Computed values

crystal & case & functional & remark & result \\
\hline
hydroxylated α-Al$_2$O$_3$(0001) substrate with 5.1 × 10¹⁴ terminal and 5.1 × 10¹⁴ bridging OH groups per cm² & surface O atom (bonded to 3 Al; 2.4 Å below the surface's top heavy atom; one of 14 alike) & r2SCAN+rVV10 & - & shortest bond length O-Al 1.75 Å; longest bond length O-Al 1.87 Å \\
adsorbate-free Al (111) facet & O atom (bonded to 3 Al of the surface) of the adsorbed product of the step MoO2Cl2 → MoOCl2* + O*, adsorbate coverage of 0.91 per nm² & r2SCAN+rVV10 & the product may have lower forms & shortest bond length O-Al (to the surface) 1.82 Å; longest bond length O-Al (to the surface) 1.84 Å; height above the adsorbate-free surface's top heavy atom 0.8 Å \\